Calculated properties

the reaction Ti(CH3CH(CH3)O)2* + H* → Ti(CH3CH(CH3)O)* + CH3CH(CH3)OH* on N/Ti-terminated TiN(100) / harmonic transition-state theory on optB88-vdW//rev-vdW-DF2 (remark: the same calculation in rev-vdW-DF2 missed its lab check on barriers) / log10 of the site-normalized forward rate constant in s⁻¹ at unit coverages, 200 °C -14.1 / log10 of the site-normalized forward rate constant in s⁻¹ at unit coverages, 300 °C -9.2 / log10 of the site-normalized forward rate constant in s⁻¹ at unit coverages, 400 °C -5.9 / log10(k_rev/s⁻¹) at 300 °C, per site at unit coverages 10.9
reaction Al(hfac)(CH3)* → Al(hfac)* + CH3* on Cu(111), hfac: hexafluoroacetylacetonate / rev-vdW-DF2 / Al–C distance in the transition state, breaking bond 2.79 angstrom / ν_imag of the transition state (magnitude, slab frozen) 97 cm-1 / net Bader charge of the adsorbate at the transition state 0.41 e / zero-point energy correction to the forward activation energy -0.03 eV
gas-phase reaction TiCl3(NHtBu) → TiCl3 + NHtBu / ωB97M(2)//PBE0-D3(BJ) (remark: not checked against measurements) / reaction enthalpy for bond cleavage at 298 K 336.4 kJ mol⁻¹
Pca2_1 HfO₂ (111) slab in vacuum (3 cation layers), clean slab with relaxed in-plane lattice vectors, areas from the initial (as-cut) cell, polar axis along [001] / r2SCAN+rVV10 (remark: not checked against measurements; includes the effect of the field from its faces' net charge) / slab energy in excess of the bulk crystal divided by the total area of both surfaces 1.603 J m⁻² / excess energy over the monoclinic bulk crystal (space group P21/c) 793.9 meV per cation
SiO₂ over Si₃N₄ (model #2), N atom (bonded to 1 H at 1.01 Å and 2 Si at 1.72 to 1.74 Å; 3.6 Å into the amorphous Si3N4 from the interface) in a stack / HSE06 ΔSCF (remark: atoms' shifts narrowly missed their lab check; one small model of the interface) / N 1s binding energy shift relative to the average inside the amorphous Si₃N₄ 0.23 eV
a free-standing (111) film of 5 cation layers cut from polar orthorhombic (Pca21) ZrO2, polar axis c, with 1 × (O replaced by 2 Cl) on each face per 46 Å² cell / r2SCAN+rVV10 (remark: not checked against measurements; it may have no barrier to the lower form; only metastable) / vacuum level offset ΔE_vac (positive polar face minus negative polar face) -1.60 eV / ionisation energy change ΔIE from the bare film (bulk band-edge reference, two-face average) 0.64 eV
interstitial O near the interface of amorphous HfO2 on amorphous In3GaZn2O8, 1.8 Å into the amorphous In3GaZn2O8 from interface 1, bonded to 1 Hf + 1 In + 1 O at charge +2, bonded to 2 Hf + 1 Zn at charge -2 / HISS (remark: one site in one model; shallow levels aren't counted; its depth differs with its charge) / equilibrium trap charge state with EF at Ev of a-In₃GaZn₂O₈ 1 e / charge state of lowest formation energy at the conduction band minimum of amorphous In₃GaZn₂O₈ -2 e
gas-phase dissociative electron attachment e⁻ + IrMeCl3 → IrCl3⁻ + CH3 / CCSD(T)//ωB97X-D3(BJ) (remark: not checked against measurements; a ground state's spin is unsure) / 0 K thermochemical limit for the reaction -1.19 eV